DFT results

## MnPt3 in Cmmm
DFT-r2SCAN results
ρλ along the worst axis: 9.15 ×10⁻¹⁶ Ω m²

## Pd12Cu3In in P4/mmm
DFT-r2SCAN results
ρλ along the worst axis: 9.64 ×10⁻¹⁶ Ω m²

## La2Cd3Sn3 in Pmmm
DFT-r2SCAN results
ρλ along the worst axis: 16.6 ×10⁻¹⁶ Ω m²

## NiRh5Pt6 in Immm
DFT-r2SCAN results
ρλ along the worst axis: 7.54 ×10⁻¹⁶ Ω m²
spin polarisation of the current: -26 %

## BaPdGeSi2 in I4mm
DFT-r2SCAN results
ρλ along the worst axis: 26.4 ×10⁻¹⁶ Ω m²

## SrAuGe in Pmmm
DFT-r2SCAN results
ρλ along the worst axis: 24.3 ×10⁻¹⁶ Ω m²

## Cu4AgAl3 in Pmma
DFT-r2SCAN results
ρλ along the worst axis: 16.1 ×10⁻¹⁶ Ω m²

## MgHf3Co4 in R-3m
DFT-r2SCAN results
ρλ along the worst axis: 17.6 ×10⁻¹⁶ Ω m²
spin polarisation of the current: 75 %

## AsTe2 in C2/m
r2SCAN+rVV10 results
ρλ along the worst axis: 37.3 ×10⁻¹⁶ Ω m²

## Sr10Ge6F in I-42m
DFT-r2SCAN results
ρλ along the worst axis: 264 ×10⁻¹⁶ Ω m²
spin polarisation of the current: -32 %

## Na4Cd3PaO8 in R-3m
DFT-r2SCAN results
ρλ along the worst axis: 957 ×10⁻¹⁶ Ω m²
spin polarisation of the current: -100 %

## Ti2Mn2Sn in Cmmm
DFT-r2SCAN results
ρλ along the worst axis: 18.3 ×10⁻¹⁶ Ω m²
spin polarisation of the current: 21 %

## Mn2Si in P-62m
DFT-r2SCAN results
ρλ along the worst axis: 33.7 ×10⁻¹⁶ Ω m²
spin polarisation of the current: 29 %

## ScTiMo2C3 in Cm
DFT-r2SCAN results
ρλ along the worst axis: 18.1 ×10⁻¹⁶ Ω m²

## Mn2Pd6Sb in C2/m
DFT-r2SCAN results
ρλ along the worst axis: 19.8 ×10⁻¹⁶ Ω m²

## Y8IrAg2 in C2/m
DFT-r2SCAN results
ρλ along the worst axis: 45.2 ×10⁻¹⁶ Ω m²
spin polarisation of the current: 24 %

## La5YN5 in C2/m
DFT-r2SCAN results
ρλ along the worst axis: 29.5 ×10⁻¹⁶ Ω m²

## Ti2CrIr2PdAl2 in P-4m2
DFT-r2SCAN results
ρλ along the worst axis: 18.7 ×10⁻¹⁶ Ω m²
spin polarisation of the current: 20 %

## RhBiSb in P21/c
DFT-r2SCAN results
ρλ along the worst axis: 226 ×10⁻¹⁶ Ω m²

## Zn7GaAl4 in P-3m1
DFT-r2SCAN results
ρλ along the worst axis: 8.80 ×10⁻¹⁶ Ω m²

## Y2PdGeSi in C2/m
DFT-r2SCAN results
ρλ along the worst axis: 41.7 ×10⁻¹⁶ Ω m²
spin polarisation of the current: 7 %

## SrBi3 in C2/m
r2SCAN+rVV10 results
ρλ along the worst axis: 97.2 ×10⁻¹⁶ Ω m²

## perovskite CaRhO3
DFT-r2SCAN results
ρλ along the worst axis: 40.4 ×10⁻¹⁶ Ω m²
spin polarisation of the current: -100 %

## BaIn in Pmma
DFT-r2SCAN results
ρλ along the worst axis: 81.6 ×10⁻¹⁶ Ω m²